Formula & System & Theory & Remark & Result \\
\hline
the first transition state in the aqueous cleavage of the Si-C bond of SiF3-CH2NH2 (a cluster model of a low-k film, as made or after a plasma) by OH⁻ & 3 further explicit waters, etchant at 1 mol/L, associative path; at this point: Si-O forms and H transfer & ωB97M-V/SMD//B3LYP-D4 & - & WBI of the Si–C bond to the leaving group 0.82; intrinsic atomic orbital partial charge on the central silicon atom 2.00 e; charge of the departing C atom in the intrinsic atomic orbital basis -0.60 e; Si-O Wiberg bond order (forming bond) 0.06 \\
the transition state in the aqueous cleavage of the Si-C bond of Si(OSiH3)(OH)2-CH3 (a cluster model of a low-k organosilicate) by H3PO4 & 3 further explicit waters, etchant at 1 mol/L, direct path with no adduct; at this point: Si-O forms, Si-C breaks and 3 H transfers & ωB97M-V/SMD//B3LYP-D4 & - & WBI of the Si–C bond to the leaving group 0.43; intrinsic atomic orbital partial charge on the central silicon atom 1.82 e; charge of the departing C atom in the intrinsic atomic orbital basis -0.92 e; Si-O Wiberg bond order (forming bond) 0.48 \\
third transition state in the aqueous cleavage of the Si-C bond of SiF3-C6H5 (a cluster model of a low-k film, as made or after a plasma) by HF2⁻ & 3 further explicit waters, etchant at 1 mol/L, associative path; at this point: Si-C breaks and H transfer & ωB97M-V/SMD//B3LYP-D4 & - & WBI of the Si–C bond to the leaving group 0.41; intrinsic atomic orbital partial charge on the central silicon atom 1.96 e; charge of the departing C atom in the intrinsic atomic orbital basis -0.47 e \\
second transition state in the aqueous cleavage of the Si-C bond of SiF3-CH2OH (a cluster model of a low-k film, as made or after a plasma) by HF2⁻ & 3 further explicit waters, etchant at 1 mol/L, associative path; at this point: Si-F forms and H transfer & ωB97M-V/SMD//B3LYP-D4 & - & WBI of the Si–C bond to the leaving group 0.72; intrinsic atomic orbital partial charge on the central silicon atom 1.91 e; charge of the departing C atom in the intrinsic atomic orbital basis -0.47 e; Si-F Wiberg bond order (forming bond) 0.15 \\
the intermediate in the aqueous cleavage of the Si-C bond of Si(OSiH3)(OH)2-CH3 (a cluster model of a low-k organosilicate) by two HF & 3 further explicit waters, etchant at 1 mol/L, its parts already together, associative path; at this point: adduct & ωB97M-V/SMD//B3LYP-D4 & - & WBI of the Si–C bond to the leaving group 0.78; intrinsic atomic orbital partial charge on the central silicon atom 1.82 e; charge of the departing C atom in the intrinsic atomic orbital basis -0.92 e; Wiberg bond order (WBO) of the new silicon–fluorine bond 0.48 \\
the second transition state in the aqueous cleavage of the Si-C bond of Si(OH)3-CH3 (a cluster model of a low-k organosilicate) by F⁻ & 4 further explicit waters, etchant at 1 mol/L, associative path; at this point: Si-C breaks and H transfer & ωB97M-V/SMD//B3LYP-D4 & - & WBI of the Si–C bond to the leaving group 0.22; intrinsic atomic orbital partial charge on the central silicon atom 1.92 e; charge of the departing C atom in the intrinsic atomic orbital basis -0.99 e \\
second transition state in the aqueous oxidation of the Si-C bond of Si(OH)2F-CH2SiH3 (a cluster model of SiC or SiCO) by HO2⁻ & 3 further explicit waters, etchant at 1 mol/L, multistep oxidation; at this point: C-O forms, Si-C breaks, O-O breaks and H transfer & ωB97M-V/SMD//B3LYP-D4 & probably too high, as this functional overestimates saddles with a long O-O bond & WBI of the Si–C bond to the leaving group 0.38; intrinsic atomic orbital partial charge on the central silicon atom 1.88 e; charge of the departing C atom in the intrinsic atomic orbital basis -0.95 e \\
the intermediate in the aqueous oxidation of the Si-C bond of Si(OH)F2-CH3 (a cluster model of a low-k organosilicate) by H2O2 & 3 further explicit waters, etchant at 1 mol/L, multistep oxidation; at this point: adduct & ωB97M-V/SMD//B3LYP-D4 & - & WBI of the Si–C bond to the leaving group 0.77; intrinsic atomic orbital partial charge on the central silicon atom 1.87 e; charge of the departing C atom in the intrinsic atomic orbital basis -0.93 e \\
second transition state in the aqueous cleavage of the Si-C bond of Si(OH)-CH2 at a corner of the cage Si4(CH2)6, whose other corners bear H (a cluster model of SiC) by OH⁻ & 3 further explicit waters, etchant at 1 mol/L, associative path; at this point: Si-C breaks and H transfer & ωB97M-V/SMD//B3LYP-D4 & - & WBI of the Si–C bond to the leaving group 0.18; intrinsic atomic orbital partial charge on the central silicon atom 1.65 e; charge of the departing C atom in the intrinsic atomic orbital basis -1.22 e \\
first intermediate in the aqueous cleavage of the Si-C bond of SiF3-CH2Cl (a cluster model of a low-k film, as made or after a plasma) by HF2⁻ & 3 further explicit waters, etchant at 1 mol/L, associative path; at this point: adduct & ωB97M-V/SMD//B3LYP-D4 & - & WBI of the Si–C bond to the leaving group 0.72; intrinsic atomic orbital partial charge on the central silicon atom 1.97 e; charge of the departing C atom in the intrinsic atomic orbital basis -0.71 e \\